First-principles data

Task: estimate the HSEsol result for intermetallic Au<sub>3</sub>Ag<sub>4</sub> [No. 71] (+1.2% uniaxial strain along [010]).
Answer: computed E<sub>g</sub> 0.0 eV

Task: estimate the DFT-PBEsol result for Pb<sub>2</sub>CaBiBr<sub>2</sub>Cl [No. 123].
Answer: volume 34 A^3/atom